Calculated properties

HfCuNi (space group I4mm) by DFT (PBEsol) -> second-order elastic constant C<sub>13</sub> 119.4 GPa, second-order elastic constant C<sub>33</sub> 291.6 GPa, second-order elastic constant C<sub>44</sub> 62.30 GPa, Drude plasma energy ħω_p averaged over directions 4.406 eV, ħω_p,ab 4.659 eV, Drude plasma energy ħω_p along the c axis 3.849 eV
NbZn (space group P4/mmm, No. 123) by DFT (PBEsol) -> second-order elastic constant C<sub>13</sub> 127.5 GPa, second-order elastic constant C<sub>33</sub> 208.0 GPa, second-order elastic constant C<sub>44</sub> 130.1 GPa, Drude plasma energy ħω_p averaged over directions 5.874 eV, ħω_p,ab 6.747 eV, Drude plasma energy ħω_p along the c axis 3.530 eV
BaPtAuIn (space group R3m, No. 160) by DFT (PBEsol) -> second-order elastic constant C<sub>13</sub> 30.24 GPa, second-order elastic constant C<sub>33</sub> 73.15 GPa, second-order elastic constant C<sub>44</sub> 18.31 GPa, Drude plasma energy ħω_p averaged over directions 5.010 eV, ħω_p,ab 5.800 eV, Drude plasma energy ħω_p along the c axis 2.830 eV
Cs2ZnGeTe4 (space group I-42m) by DFT (PBEsol) -> second-order elastic constant C<sub>13</sub> 7.18 GPa, second-order elastic constant C<sub>33</sub> 56.23 GPa, second-order elastic constant C<sub>44</sub> 6.57 GPa, ν<sub>H</sub> 0.298, polycrystalline longitudinal sound velocity 2.360 km/s, transverse elastic wave velocity in the polycrystal 1.267 km/s
Ag<sub>3</sub>NbSeTe<sub>3</sub> (space group R3m, No. 160) by DFT (PBEsol) -> second-order elastic constant C<sub>13</sub> 18.45 GPa, second-order elastic constant C<sub>33</sub> 40.04 GPa, second-order elastic constant C<sub>44</sub> 15.48 GPa, ν<sub>H</sub> 0.284, polycrystalline longitudinal sound velocity 2.611 km/s, transverse elastic wave velocity in the polycrystal 1.433 km/s
Sr2IrH5 (space group I4mm) by PBEsol+D3(BJ) -> second-order elastic constant C<sub>13</sub> 28.60 GPa, second-order elastic constant C<sub>33</sub> 100.7 GPa, second-order elastic constant C<sub>44</sub> 29.71 GPa, ν<sub>H</sub> 0.242, polycrystalline longitudinal sound velocity 3.932 km/s, transverse elastic wave velocity in the polycrystal 2.295 km/s
MgHg2Zn5S8 (space group P3m1) by DFT (PBEsol) -> second-order elastic constant C<sub>13</sub> 47.02 GPa, second-order elastic constant C<sub>33</sub> 128.4 GPa, second-order elastic constant C<sub>44</sub> 21.89 GPa, ν<sub>H</sub> 0.337, polycrystalline longitudinal sound velocity 4.552 km/s, transverse elastic wave velocity in the polycrystal 2.257 km/s
SrPtAuIn (space group R3m, No. 160) by DFT (PBEsol) -> second-order elastic constant C<sub>13</sub> 28.50 GPa, second-order elastic constant C<sub>33</sub> 65.96 GPa, second-order elastic constant C<sub>44</sub> 20.37 GPa, Drude plasma energy ħω_p averaged over directions 5.689 eV, ħω_p,ab 6.524 eV, Drude plasma energy ħω_p along the c axis 3.457 eV
Ba2SrZn (space group P4mm) by HSE06 hybrid DFT -> second-order elastic constant C<sub>13</sub> 6.93 GPa, second-order elastic constant C<sub>33</sub> 22.33 GPa, second-order elastic constant C<sub>44</sub> 7.41 GPa, ν<sub>H</sub> 0.223, polycrystalline longitudinal sound velocity 2.592 km/s, transverse elastic wave velocity in the polycrystal 1.547 km/s
Ti3Rh2CoAl3 (space group P-62m) by DFT (PBEsol) -> second-order elastic constant C<sub>13</sub> 134.7 GPa, second-order elastic constant C<sub>33</sub> 173.2 GPa, second-order elastic constant C<sub>44</sub> 80.69 GPa, max. atomic spin moment m<sub>s</sub> 0.358 μB, ν<sub>H</sub> 0.340, polycrystalline longitudinal sound velocity 6.222 km/s
V<sub>2</sub>MoAu (space group P4/mmm, No. 123) by DFT (PBEsol) -> second-order elastic constant C<sub>13</sub> 162.5 GPa, second-order elastic constant C<sub>33</sub> 295.1 GPa, second-order elastic constant C<sub>44</sub> 72.02 GPa, Drude plasma energy ħω_p averaged over directions 4.595 eV, ħω_p,ab 4.567 eV, Drude plasma energy ħω_p along the c axis 4.652 eV
CsNaS (space group P-6m2, No. 187) by vdW-DF3-opt1 -> second-order elastic constant C<sub>13</sub> 8.49 GPa, second-order elastic constant C<sub>33</sub> 32.81 GPa, second-order elastic constant C<sub>44</sub> 8.91 GPa, ν<sub>H</sub> 0.285, polycrystalline longitudinal sound velocity 3.312 km/s, transverse elastic wave velocity in the polycrystal 1.815 km/s
Nb<sub>10</sub>FeRe (space group I4/mmm, No. 139) by DFT (PBEsol) -> second-order elastic constant C<sub>13</sub> 140.9 GPa, second-order elastic constant C<sub>33</sub> 295.1 GPa, second-order elastic constant C<sub>44</sub> 49.50 GPa, max. atomic spin moment m<sub>s</sub> 0.937 μB, ν<sub>H</sub> 0.371, polycrystalline longitudinal sound velocity 5.268 km/s
NaLiSe (space group P4/nmm, No. 129) by vdW-DF-cx -> second-order elastic constant C<sub>13</sub> 18.27 GPa, second-order elastic constant C<sub>33</sub> 50.95 GPa, second-order elastic constant C<sub>44</sub> 20.46 GPa, ν<sub>H</sub> 0.217, polycrystalline longitudinal sound velocity 4.427 km/s, transverse elastic wave velocity in the polycrystal 2.663 km/s
Cs2Li2SeTe (space group P4mm) by DFT (PBEsol) -> second-order elastic constant C<sub>13</sub> 12.64 GPa, second-order elastic constant C<sub>33</sub> 28.45 GPa, second-order elastic constant C<sub>44</sub> 8.19 GPa, ν<sub>H</sub> 0.253, polycrystalline longitudinal sound velocity 2.773 km/s, transverse elastic wave velocity in the polycrystal 1.595 km/s
IrPd (space group P4/mmm, No. 123) by DFT (PBEsol) -> second-order elastic constant C<sub>13</sub> 231.8 GPa, second-order elastic constant C<sub>33</sub> 391.3 GPa, second-order elastic constant C<sub>44</sub> 169.9 GPa, Drude plasma energy ħω_p averaged over directions 7.764 eV, ħω_p,ab 7.809 eV, Drude plasma energy ħω_p along the c axis 7.674 eV
Sc2ZrGa (space group P4/mmm) by DFT (PBEsol) -> second-order elastic constant C<sub>13</sub> 66.83 GPa, second-order elastic constant C<sub>33</sub> 102.4 GPa, second-order elastic constant C<sub>44</sub> 76.38 GPa, Drude plasma energy ħω_p averaged over directions 3.847 eV, ħω_p,ab 4.211 eV, (ρλ)_avg over directions 12.12 10⁻¹⁶ Ω m²
CaRuCu<sub>2</sub> (space group R3m, No. 160) by DFT (PBEsol) -> second-order elastic constant C<sub>13</sub> 15.14 GPa, second-order elastic constant C<sub>33</sub> 111.1 GPa, second-order elastic constant C<sub>44</sub> 12.52 GPa, ν<sub>H</sub> 0.310
BeCdGe<sub>2</sub>P<sub>4</sub> (space group I-4, No. 82) by DFT (PBEsol) -> second-order elastic constant C<sub>13</sub> 58.38 GPa, second-order elastic constant C<sub>33</sub> 127.6 GPa, second-order elastic constant C<sub>44</sub> 61.17 GPa, ν<sub>H</sub> 0.251, polycrystalline longitudinal sound velocity 5.915 km/s, transverse elastic wave velocity in the polycrystal 3.409 km/s
CdTe (space group P63/mmc) by DFT (PBEsol) -> second-order elastic constant C<sub>13</sub> 43.56 GPa, second-order elastic constant C<sub>33</sub> 91.63 GPa, second-order elastic constant C<sub>44</sub> 9.11 GPa, ν<sub>H</sub> 0.405, polycrystalline longitudinal sound velocity 3.115 km/s, transverse elastic wave velocity in the polycrystal 1.244 km/s [experiment: CdTe (F-43m): Poisson's ratio = 0.4; CdTe (zincblende, F-43m): longitudinal speed of sound = 3.4 km/s (300 K), transverse speed of sound = 1.7 km/s (300 K)]
Cs<sub>3</sub>ReO<sub>4</sub> (space group I-42m, No. 121) by DFT-LDA -> second-order elastic constant C<sub>13</sub> 26.90 GPa, second-order elastic constant C<sub>33</sub> 32.24 GPa, second-order elastic constant C<sub>44</sub> 12.58 GPa, ν<sub>H</sub> 0.340, polycrystalline longitudinal sound velocity 2.933 km/s, transverse elastic wave velocity in the polycrystal 1.444 km/s
NaRhS<sub>2</sub> (space group P-3m1, No. 164) by DFT (PBEsol) -> second-order elastic constant C<sub>13</sub> 41.65 GPa, second-order elastic constant C<sub>33</sub> 96.81 GPa, second-order elastic constant C<sub>44</sub> 28.28 GPa, ν<sub>H</sub> 0.284, polycrystalline longitudinal sound velocity 5.242 km/s, transverse elastic wave velocity in the polycrystal 2.880 km/s
LiMg<sub>2</sub>GaS<sub>4</sub> (space group I-42m, No. 121) by DFT (PBEsol) -> second-order elastic constant C<sub>13</sub> 45.69 GPa, second-order elastic constant C<sub>33</sub> 64.94 GPa, second-order elastic constant C<sub>44</sub> 29.81 GPa, ν<sub>H</sub> 0.333, polycrystalline longitudinal sound velocity 5.567 km/s, transverse elastic wave velocity in the polycrystal 2.784 km/s
BaPdH<sub>6</sub> (space group R-3m, No. 166) by DFT (PBEsol) -> second-order elastic constant C<sub>13</sub> 22.72 GPa, second-order elastic constant C<sub>33</sub> 46.96 GPa, second-order elastic constant C<sub>44</sub> 19.44 GPa, ν<sub>H</sub> 0.259, polycrystalline longitudinal sound velocity 3.586 km/s, transverse elastic wave velocity in the polycrystal 2.045 km/s